Calculated properties

TM run on LaIr3Pt2 (P6/mmm) finished: cell volume per atom = 17.8 Å3/atom